{"formula": "V3W", "sg": "Fm-3m", "case": "(110) surface, 8.5 Å film", "xc": "r2SCAN+SOC", "remark": "doubtful: it includes the strain energy of another functional's geometry", "surface energy [J/m2]": 2.84}
{"formula": "Cs2NaMnH6", "sg": "P-3m1", "case": "(11-20) surface, 12.4 Å film", "xc": "hybrid DFT (HSE06)", "largest spin moment on one atom [μB]": 1.782}